compound & space group & system & theory & remark & result \\
\hline
GaBa$_2$Se (001) & #63 & film thickness 9.0 Å & PBEsol & - & density of states within about 0.2 eV of the Fermi level 0.552 states/eV per atom \\
Hg$_3$Cd$_4$MgS$_8$ & #156 & Sb on the Hg site (site 3 of 3), on 1 of 9 sublattice sites & optB86b-vdW & doubtful: the moment doesn't fit the electron count, so bands are partly filled on this k-mesh & net spin moment of the cell 0.556 μB; largest spin moment on one atom 0.135 μB \\
HgCd$_6$MgTe$_8$ & #1 & neutral Te vacancy (site 1 of 8), 32 atoms/cell & HSE06 & - & computed widest gap near the Fermi level 1.478 eV; computed gap between filled and empty levels 1.478 eV \\
cubic K$_2$GeF$_6$ (110) & - & film thickness 11.6 Å & HISS & - & electron affinity 1.43 eV \\